According to rev-vdW-DF2, AlHCl2 on Al-terminated NiAl(100) (remark: this method missed its lab check on binding energies) has a harmonic-oscillator adsorption free energy at 10 Pa, 200 °C of -1.29 eV, a harmonic-oscillator adsorption free energy at 10 Pa, 300 °C of -1.03 eV and a harmonic-oscillator adsorption free energy at 10 Pa, 400 °C of -0.78 eV. According to rev-vdW-DF2, CH3NCCH2 on Al/Cu-terminated η2-CuAl(001) (axis setting b < c < a) (remark: this method missed its lab check on binding energies) has a harmonic-oscillator adsorption free energy at 10 Pa, 200 °C of -1.30 eV, a harmonic-oscillator adsorption free energy at 10 Pa, 300 °C of -1.00 eV and a harmonic-oscillator adsorption free energy at 10 Pa, 400 °C of -0.70 eV. At the optB88-vdW//rev-vdW-DF2 level, CH3C(CH2)OH on the Al/Ru-terminated (110) surface of RuAl (remark: the same calculation in rev-vdW-DF2 missed its lab check on binding energies) shows a harmonic-oscillator adsorption free energy at 10 Pa, 200 °C of 0.02 eV, a harmonic-oscillator adsorption free energy at 10 Pa, 300 °C of 0.31 eV and a harmonic-oscillator adsorption free energy at 10 Pa, 400 °C of 0.59 eV. At the RPBE//rev-vdW-DF2 level, AlH2(CH3) at Al-terminated ZrAl3(110) (D0₂₃ phase) (remark: the same calculation in rev-vdW-DF2 missed its lab check on binding energies) shows a harmonic-oscillator adsorption free energy at 10 Pa, 200 °C of -0.41 eV, a harmonic-oscillator adsorption free energy at 10 Pa, 300 °C of -0.14 eV and a harmonic-oscillator adsorption free energy at 10 Pa, 400 °C of 0.12 eV. According to r2SCAN+rVV10//rev-vdW-DF2, adsorbed CH3NCHC(CH2)OH on Ni–Si-terminated NiSi(010) (lattice constants ordered b < a < c) (remark: the same calculation in rev-vdW-DF2 missed its lab check on binding energies) has a harmonic-oscillator adsorption free energy at 10 Pa, 200 °C of -1.75 eV, a harmonic-oscillator adsorption free energy at 10 Pa, 300 °C of -1.45 eV and a harmonic-oscillator adsorption free energy at 10 Pa, 400 °C of -1.14 eV.